DFT results

Q: What does DFT-r2SCAN give for Cl on O's site in amorphous InGaZnO4 of low density (4.75 g/cm³) (charge +1, as a chloride ion, with Cl bonded to Ga at 2.28 Å, In at 2.55 Å, Zn at 2.72 Å) (remark: a learned potential made the glass)?
A: The harmonic frequency of the defect's highest localized mode with the host clamped is 276 cm-1 and the Bader charge q_Bader of that Cl is -0.59 e.

Q: What does DFT-r2SCAN give for incorporated water (one molecule, as H2O or two hydroxyls) in amorphous In-Ga-Zn-O with [In]:[Ga]:[Zn] = 2:1:1 (charge 0, as a whole molecule, with O bonded to Zn at 2.11 Å) (remark: a learned potential made the glass)?
A: The harmonic frequency of the defect's highest localized mode with the host clamped is 3300 cm-1 and the Bader charge q_Bader of that O is -1.27 e.

Task: estimate the DFT-r2SCAN result for F on O's site in amorphous In-Ga-Zn oxide (In:Ga:Zn = 3:1:1) (charge +1, as a fluoride ion, with F bonded to Zn at 2.05 Å, In at 2.39 Å, In at 2.50 Å) (remark: a learned potential made the glass).
Answer: harmonic frequency of the defect's highest localized mode with the host clamped 339 cm-1 and Bader charge q_Bader of that F -0.81 e

Task: estimate the DFT-r2SCAN result for F on O's site in amorphous In-Ga-Zn oxide (In:Ga:Zn = 1:2:1) (charge +1, as a fluoride ion, with F bonded to Ga at 1.95 Å, Ga at 2.05 Å, In at 2.46 Å) (remark: a learned potential made the glass).
Answer: harmonic frequency of the defect's highest localized mode with the host clamped 390 cm-1 and Bader charge q_Bader of that F -0.81 e